crystal; symmetry; method; theoretical absorption onset energy minus bandgap [eV]; lowest photon energy with direct absorption coefficient α_dir ≥ 10 μm⁻¹ [eV]; 589 nm absorption coefficient due to k-conserving transitions [per μm]; ideal solar cell efficiency for a 0.5 μm thick absorber with direct absorption only [%]
orthorhombic O4 Pt1 Zn2; Imma; r2SCAN shifted to the HSE06 gap; 1.10; 4.11; 0.00; 1.2
monoclinic Ca1 Rb2 Te4 Th1; P2/m; r2SCAN+rVV10 shifted to the HSE06 gap; 0.68; 2.88; 0.049; 9.5